DFT results

amorphous Ta70Ti23Si7 oxide | DFT (r2SCAN) (remark: a learned potential made the glass) | static relative permittivity: 19.7
amorphous Hf0.85Al0.15O1.573N0.235 | DFT (r2SCAN) (remark: a learned potential made the glass) | static relative permittivity: 20.7